{"compound": "zinc-blende SnGe", "system": "neutral tin-on-germanium antisite, 32 atoms/cell", "method": "GGA-PBE", "near-Fermi-level density of states (DOS, window half-width ≈ 0.4 eV) [states/eV per atom]": 0.071}
{"compound": "Sc2CO", "space_group": "R-3m, rhombohedral", "system": "neutral oxygen monovacancy, 28 atoms/cell", "method": "GGA-PBEsol", "near-Fermi-level density of states (DOS, window half-width ≈ 0.4 eV) [states/eV per atom]": 0.187}